HSE06 hybrid DFT run on Ga2BN2P [Imm2], (100) slab, 8.0 Å film finished: ionization potential = 5.88 eV
HSE06 hybrid DFT run on Sc5SbSe5, (100)-oriented film, about 12 Å thick (on the ordered crystal's own axes), with Bi for the outermost Sc finished: ionization potential = 4.15 eV